the aqueous cleavage of the Si-O bond of Si(OPO(OH)2)(OSiH3)2-OSiH3 (a cluster model of SiO2) by HF2⁻ (microsolvated by 3 extra waters, 1 mol/L etchant, associative route, not the most favorable path found) was studied in LC-ωPBE-D3(BJ)/SMD//B3LYP-D4 (remark: this method missed its lab check), where its Δ‡G at 25 °C (greatest increase from the reactants or any preceding local minimum) equals 32.2 kJ/mol.
Mg_Si in beta-Si3N4 (charge-neutral, N↑ − N↓ = 2) was studied in HSE06 hybrid DFT (remark: its small supercell probably lowers the symmetry), where its magnesium–nitrogen distance for the 2 closest nitrogen neighbors equals 1.91 Å, its interatomic distance r(Mg–N) to the 3rd closest N atom equals 1.97 Å and its interatomic distance r(Mg–N) to the 4th closest N atom equals 2.01 Å.
Within harmonic transition-state theory on rev-vdW-DF2, the reaction Al(N(CH3)2)(acac)* → Al(acac)* + N(CH3)2* on Al-terminated RuAl(100) (acac: acetylacetonate) (remark: this method missed its lab check on barriers) is found to have a lg(k_fwd/s⁻¹) at 200 °C of 1.1, a lg(k_fwd/s⁻¹) at 300 °C of 3.3, a lg(k_fwd/s⁻¹) at 400 °C of 4.9 and a log10 of the site-normalized backward rate constant in s⁻¹ at unit coverages, 300 °C of 10.1.
Within LAK on r2SCAN geometries, an O atom (bonded to 3 Ga and 1 Zn; 3.50 Å from the defect) at interstitial H (charge +1; as a hydroxyl; nearest metals Zn at 2.4 Å, Ga at 2.6 Å, Ga at 2.6 Å, Zn at 2.8 Å and Zn at 2.8 Å) in a-Ga-Zn-O (cation ratio Ga:Zn = 5:1) (remark: such values missed their lab check; a learned potential made the glass) is found to have a ¹⁷O QCC (C_Q) of 2.26 MHz.
ScAg4 (No. 87) was studied in r2SCAN + Boltzmann transport with electron-phonon scattering (remark: this method missed its lab check on Hall coefficients for a constant mean free path), where its low-field Hall coefficient R_0 for H ∥ a at T = 295 K equals 1.76 ×10⁻¹⁰ m³/C, its ordinary Hall coefficient R_0 in the low-field limit (T = 295 K, H ∥ c, negative for electrons) equals -0.482 ×10⁻¹⁰ m³/C, its direction-averaged ordinary low-field Hall coefficient R_H at 295 K (negative for electrons) equals 1.01 ×10⁻¹⁰ m³/C and its phonon-limited Hall mobility at 295 K from direction-averaged transport coefficients equals 10 cm²/(V s).
Within r2SCAN with semicore states, an In atom (bonded to 5 O at 2.04 to 2.27 Å) in amorphous InGaZnO4 quenched at 3 K/ps (defect-free, melt-quenched sample 1) (remark: such values missed their lab check, which had only other elements; a learned potential made the glass) is found to have an indium-115 quadrupolar coupling C_Q of 209 MHz.
the fragmentation of surface-bound CHCHCHCHCH into surface-bound CHCHCHCH and CH on the silicon-terminated (10-11) face of MoSi2 in its hexagonal form was studied in rev-vdW-DF2 (remark: not checked against measurements), where its ΔE_rxn (species adsorbed separately) equals -0.07 eV.
LaZnGa (No. 194) (r2SCAN lattice parameters and atomic positions) was studied in r2SCAN + spin-orbit coupling, where its ρ₀λ product along a (constant mean free path approximation) equals 28.5 ×10⁻¹⁶ Ω m², its ρ₀λ product along c (constant mean free path approximation) equals 37.7 ×10⁻¹⁶ Ω m² and its ratio λ/⟨σ⟩ of mean free path to direction-averaged conductivity (constant λ) equals 31.0 ×10⁻¹⁶ Ω m².